Calculated properties

| formula | method | remark | result |
|---|---|---|---|
| Mo2N(001) with a Re(0001) overlayer | r2SCAN+rVV10 | - | work of separation 4.11 J/m²; work of adhesion (at most twice the metal's surface energy) 4.11 J/m²; contact angle 74 degrees; spacing 2.27 Å |
| cubic BaNbO3(110) on tetragonal CuInSe2(110) | r2SCAN+rVV10 | this method failed a lab check: work of separation | work of separation 1.14 J/m² |